DFT results

compound  symmetry  system  functional  remark  result
lithium strontium phosphide (Li4SrP2)  No. 166  vanadium-for-Li substitution, Wyckoff 6c, x = 0, y = 0, z = 0.14  r2SCAN with HSE06 band edges  -  emission bandwidth at room temperature for electron capture by a center of charge +2 0.36 eV
zinc-blende ZnS  -  Eu-for-Zn substitution  hybrid DFT (HSE06)  -  emission bandwidth at room temperature for electron capture by a center of charge +1 0.35 eV
topaz-type Al2GeO4F2  -  Al vacancy defect  r2SCAN with HSE06 band edges  -  emission bandwidth at room temperature for electron capture by a center of charge -2 0.77 eV
V2O5  Cmcm  F on O's site, site 8f at 0 0.04 0.12  r2SCAN+rVV10 with HSE06 band edges  -  emission linewidth at room temperature for hole capture by the 0 charge state 0.47 eV
orthorhombic Ba2SiO4  Pnma  As on Si's site  r2SCAN with HSE06 band edges  -  emission linewidth at room temperature for hole capture by the -1 charge state 0.73 eV
alumotantite (TaAlO4)  -  interstitial O  r2SCAN with HSE06 band edges  -  emission linewidth at room temperature for hole capture by the -2 charge state 0.71 eV
baddeleyite-type NbON  -  Co-for-Nb substitution  r2SCAN with HSE06 band edges  further charges may be stable  emission linewidth at room temperature for hole capture by the -2 charge state 0.48 eV
titanite-type AlCaSiO4F  -  Ti-for-Al substitution  r2SCAN with HSE06 band edges  -  emission linewidth at room temperature for hole capture by the 0 charge state 0.80 eV
Sr2AlNbO6  Fm-3m  interstitial H  r2SCAN with HSE06 band edges  -  emission linewidth at room temperature for hole capture by the 0 charge state 0.68 eV
Ba2InNbO6  Fm-3m  F on O's site  r2SCAN with HSE06 band edges  further charges may be stable  emission linewidth at room temperature for hole capture by the 0 charge state 0.68 eV
polar orthorhombic HfO2  No. 29  N interstitial defect  hybrid DFT (HSE06)  further charges may be stable  emission bandwidth at room temperature for electron capture by a center of charge 0 0.76 eV
Ba5Se4S  No. 71  N-for-S substitution  r2SCAN+rVV10 with HSE06 band edges  -  emission linewidth at room temperature for hole capture by the -1 charge state 0.43 eV